DFT results

Within LDA, rhombohedral ZnAlAsSe (space group R3m) is found to have a hole effective mass (harmonic mean over directions) of 0.221 mₑ.

tetragonal BeCdSi₂As₄ (space group I4̄) was studied in TASK, where its hole effective mass (harmonic mean over directions) equals 0.247 mₑ.

CaSnSe2 (space group R-3m) was studied in MS-B86bl, where its hole effective mass (harmonic mean over directions) equals 0.305 mₑ.

rhombohedral Ga₂Al₂BAs₅ (space group R3m) was studied in r²SCAN, where its hole effective mass (harmonic mean over directions) equals 0.150 mₑ.

orthorhombic B₅N₂As₃ (space group Imm2) was studied in HSE06 (remark: doubtful), where its hole effective mass (harmonic mean over directions) equals 0.263 mₑ.

Within rVV10, orthorhombic PSF₃ (space group Pmn2₁) is found to have a hole effective mass (harmonic mean over directions) of 1.991 mₑ, a Voigt–Reuss–Hill shear modulus of 5.30 GPa, a VRH-averaged elastic modulus E of 13.25 GPa and an isotropic Poisson ratio (VRH) of 0.251.

monoclinic AgCuGa₂S₂Te₂ (space group C2) was studied in PBEsol, where its hole effective mass (harmonic mean over directions) equals 0.130 mₑ, its Voigt–Reuss–Hill shear modulus equals 23.09 GPa, its VRH-averaged elastic modulus E equals 61.67 GPa, its isotropic Poisson ratio (VRH) equals 0.335 and its vL (polycrystal) equals 4.100 km/s.

Al5P3As2 (space group I-4m2) was studied in TASK, where its hole effective mass (harmonic mean over directions) equals 0.357 mₑ.

Within HSE06, tetragonal KAcSn₂Se₄ (potassium actinium tin selenide) (space group I4/mmm) is found to have a hole effective mass (harmonic mean over directions) of 0.090 mₑ.

triclinic SnC₂N₂O₂ (space group P1̄) was studied in mBJ, where its hole effective mass (harmonic mean over directions) equals 1.296 mₑ.

monoclinic Sr₂OBrI (space group C2/m) was studied in r²SCAN (remark: doubtful), where its hole effective mass (harmonic mean over directions) equals 3.567 mₑ.

Within GFN1-xTB (tight binding), SnGe2Si6C (space group Cm) (remark: doubtful: the gap is so narrow that the bands may be inverted) is found to have a hole effective mass (harmonic mean over directions) of 0.256 mₑ.

Within PBEsol+D3(BJ), cubic TlRbSe (thallium rubidium selenide) (space group F4̄3m) is found to have a hole effective mass (harmonic mean over directions) of 0.978 mₑ.

tetragonal SrIn₂S₄ (strontium indium sulfide) (space group I422) was studied in EV93, where its hole effective mass (harmonic mean over directions) equals 1.045 mₑ.

Within optB88-vdW, orthorhombic K₂MgZnAu₂Se₄ (space group C222) (remark: doubtful) is found to have a hole effective mass (harmonic mean over directions) of 0.446 mₑ.

orthorhombic CsPSO₂ (space group Immm) was studied in PBEsol (remark: doubtful), where its hole effective mass (harmonic mean over directions) equals 2.654 mₑ.